SiTe (space group Cmc21)
functional: LDA
remark: doubtful: the gap is so narrow that the bands may be inverted
average electron effective mass: 0.19 m0

trigonal Zn₅Mg₃S₆Se₂ (space group P3m1), on the lattice of Cd3Zn5S6Se2
functional: PBEsol
average electron effective mass: 0.18 m0

hexagonal zinc telluride (space group P6₄22), -3.6% biaxial strain in the (11-20) plane, other dimensions held
functional: WC
average electron effective mass: 0.08 m0
measured: unstrained ZnTe (F-43m): electron mass = 0.12 m_e (weighted average over directions)

rhombohedral Li₂SiWO₆ (space group R3)
functional: PBEsol
average electron effective mass: 1.30 m0

trigonal calcium astatide (space group P-3m1), +3% biaxial strain in the (0001) plane
functional: r²SCAN+rVV10
average electron effective mass: 0.22 m0

trigonal Sr₃Ga₃Ge₂TaO₁₄ (space group P321)
functional: r2SCAN
average electron effective mass: 0.45 m0

Cd4Zn3S6Se (space group R3m)
functional: r2SCAN
average electron effective mass: 0.16 m0

monoclinic TiW₂S₅Te (space group Cm)
functional: HLE17
remark: doubtful
average electron effective mass: 2.47 m0

orthorhombic Zn₃HgBeTe₅ (space group Imm2)
functional: PBEsol
average electron effective mass: 0.08 m0

orthorhombic lanthanum yttrium oxide (space group Imma), +1% biaxial strain in the (100) plane
functional: r2SCAN
average electron effective mass: 0.79 m0

hexagonal LiICl₂ (space group P6₃/mmc)
functional: PBEsol
average electron effective mass: 0.51 m0

triclinic AuAgLa₂O₄ (space group P-1), +1% uniaxial strain along [010]
functional: r²SCAN-L
average electron effective mass: 0.66 m0

Na3CrH6 (space group C2/m)
functional: mBJ
average electron effective mass: 1.75 m0

LuBiAl2O6 (space group P4/mmm)
functional: r2SCAN
average electron effective mass: 0.42 m0

alpha-tetrathiafulvalene (C6H4S4) (space group P21/c)
functional: rVV10
remark: doubtful
average electron effective mass: 1.47 m0

Lu4AlSiNO8 (space group P21/c)
functional: BLYP
average electron effective mass: 0.45 m0